When tetragonal CaFeCoP2 (I-4m2) is calculated with r2SCAN (remark: doubtful: it relaxed to a cell whose proportions differ from the given one's by over 8%), the lowest ω_opt(Γ) (< 0 if imaginary) is 163.4 cm^-1. We ran PET-MAD-S 1.6 (machine-learned potential) on trigonal NaCaLaCl6 (P3) and found that its lowest ω_opt(Γ) (< 0 if imaginary) is 66.78 cm^-1. We ran PBEsol on cubic Ca2AuSb (Fm-3m) and found that its lowest ω_opt(Γ) (< 0 if imaginary) is 39.32 cm^-1. When tetragonal YGe2TaO8 (I-4) is calculated with PBEsol, the lowest ω_opt(Γ) (< 0 if imaginary) is 138.0 cm^-1, the average high-frequency dielectric constant is 4.966, the average κ_L at room temperature is 6.123 W m⁻¹ K⁻¹, the in-plane (⊥ c) lattice thermal conductivity at room temperature is 7.009 W m⁻¹ K⁻¹, the c-axis component of the lattice thermal conductivity tensor at room temperature is 4.351 W m⁻¹ K⁻¹ and the average lattice thermal conductivity of the isotopically pure crystal at room temperature is 6.152 W m⁻¹ K⁻¹. We ran GFN1-xTB (tight binding) on rhombohedral ordered In0.5Ga0.5P (R3m) and found that its lowest ω_opt(Γ) (< 0 if imaginary) is 40.04 cm^-1. When tetragonal NiSn4 (I4/mmm) (+1.2% biaxial strain in the (001) plane) is calculated with PBEsol, the lowest ω_opt(Γ) (< 0 if imaginary) is 22.91 cm^-1. We ran vdW-DF3-opt1 on cubic BTaO4 (F-43m) and found that its lowest ω_opt(Γ) (< 0 if imaginary) is -50.90 cm^-1. We ran PET-OMAD-S (machine-learned potential) on tetragonal NbCu3 (P4/mmm) and found that its lowest ω_opt(Γ) (< 0 if imaginary) is 129.4 cm^-1.